DFT results

crystal	symmetry	system	functional	result
KScSn2O6	P4/mmm	-	r²SCAN	lowest optical phonon at the zone centre (negative if imaginary) -267.0 cm⁻¹
Ge1 Ni1 Pd1 Si1	Pm	uniaxially strained by +0.8% along [100]	MACE-MPA-0 (machine-learned potential)	energy relative to the unstrained cell 0.294 meV/atom; uniaxial stress, positive in tension 0.832 GPa